First-principles data

* C₂MoTa₃ [P3m1], B_C (next to 3 Mo and 3 Ta), 1 in 8: r2SCAN DOS near EF (about ±0.4 eV) 0.309 states/eV per atom
* InMg₂Rh₄Ti [P4/mmm], Va_Rh⁰, 32-atom cell, from the pure elements: vdW-DF3-opt1 (remark: doubtful: it includes the strain energy of another functional's geometry) formation enthalpy 1.9 eV
* Mg4ZnSe5 [I-4m2]: PET-OMat-S (machine-learned potential) (remark: without LO-TO splitting) highest optical phonon frequency at Γ 329 cm^-1
* Cd2CuP2O8 [P-1], (001) surface, 13.0 Å film: HSE06 calculated Eg 3.9 eV
* Y4SiAs2Se [I-4m2], (100) surface, 5.7 Å film: r2SCAN work function 3.8 eV
* Al2BP3 [Imm2], (100) surface, 9.0 Å film: r2SCAN+D3(BJ) calculated Eg 1.2 eV
* Ca₃Ga₃Ge₂Mn(101̄0) surface [P6̄2m], 12.0 Å film: PBEsol work function 3.0 eV
* AlFe [Pm3̄m], Ta_Fe, 1 in 16: r2SCAN (remark: doubtful) ΔE_sub -1.9 eV
* WRuO4 [Cmmm], (010) surface, 10.3 Å film: r2SCAN DOS near EF (about ±0.2 eV) 0.401 states/eV per atom
* CaMg2S3 [P-3m1], neutral Cu interstitial, 24-atom cell: r2SCAN (remark: doubtful) cell spin magnetic moment 0.434 μ_B, highest spin magnetic moment among all atomic sites 0.036 μ_B
* Al₃GaIn₄P₈ [Pm], Va_In⁰ (site 4 of 4), 32-atom cell, from the pure elements: r2SCAN+rVV10 (remark: doubtful) formation enthalpy 4.4 eV
* Ge₄SeSn₂Te₅ [Pm], Va_Te⁰ (site 5 of 5), 48-atom cell: HSE06 calculated HOMO-LUMO gap 0.000 eV
* AlCo₂Fe₂(0001) surface [R3̄m], 12.3 Å film: r2SCAN DOS near EF (about ±0.2 eV) 0.515 states/eV per atom, spin polarization near EF -32.72 %, highest spin magnetic moment among all atomic sites 3.042 μ_B
* AgO₈P₃(110) surface [C2/m], 4.1 Å film: HISS calculated Eg 6.0 eV
* Cu2SnBi [P-3m1], (10-10) surface, 7.3 Å film: MACE-MPA-0 (machine-learned potential) specific surface energy 0.5 J/m2
* Ge₃Si₅Ta₂Ti₂ [C2], In_Si (next to 4 Ge, 5 Si, 3 Ta and 2 Ti), 1 in 10: HSE06 DOS near EF (about ±0.4 eV) 0.226 states/eV per atom
* CoGa₂(001) surface [Cmcm], 6.9 Å film: PET-OMat-S (machine-learned potential) specific surface energy 1.2 J/m2
* CsO3Br [R3m], (11-20) surface, 9.7 Å film: HSE06 mean distance to the closest neighbouring atom 1.948 Å, slab thickness between the outermost nuclei 8.705 Å, smallest interatomic separation 1.640 Å
* Mg3Ag2Al7 [R-3m], neutral Al-on-Ag antisite, 48-atom cell: r2SCAN (remark: doubtful: a label or description may not fit the structure that was computed) average nearest-neighbor outward relaxation at the defect site 0.033 Å
* Ba3MgFe2O9 [P-3m1], neutral O vacancy (next to 2 Fe), 30-atom cell: WC calculated HOMO-LUMO gap 0.155 eV
* SrAgZn2In [Imm2], (100) surface, 4.3 Å film: HSE06 work function 3.4 eV
* Ca₅Ge₃ [I4/mcm], Pb_Ge (8-fold site), 1 in 12: MS-PBEl DOS near EF (about ±0.4 eV) 0.474 states/eV per atom
* AlInTe₄Zn [I4̄], Zr_In, 1 in 5: LDA calculated max. energy gap near EF 1.173 eV, calculated HOMO-LUMO gap 0.000 eV
* La₂O₆PbSn [R3]: r2SCAN electron effective mass m* 1.67 m0
* Bi₂Sb₂SeTe₅ [C2/m]: optB88-vdW calculated HOMO-LUMO gap 0.056 eV
* ZrTaC2 [P4/nmm], (100) surface, 6.4 Å film: r2SCAN+SOC (remark: doubtful: it includes the strain energy of another functional's geometry) specific surface energy 3.4 J/m2
* Ge₄La₃Pt₂ [C2/m]: HSE06 (remark: doubtful: it includes the strain energy of another functional's geometry) formation energy from the elements -1.1 eV per atom
* Cr₄V₅(110) surface [I4/mmm], 6.1 Å film: PET-MAD-S 1.6 (machine-learned potential) specific surface energy 3.2 J/m2
* Ga₆NP₅ [P3m1], Va_Ga⁰ (site 2 of 6), 48-atom cell, from the pure elements: PET-OMat-S (machine-learned potential) formation enthalpy 3.9 eV
* O₅V₂ [P2₁/c], freestanding sheet, 1 layer: N12 IP 8.8 eV
* Au₂Cu₃Pt₂(100) surface [P1̄], 8.1 Å film: r2SCAN DOS near EF (about ±0.2 eV) 0.496 states/eV per atom
* MoRu4Ni3 [Pmm2]: r2SCAN formation energy from the elements 0.1 eV per atom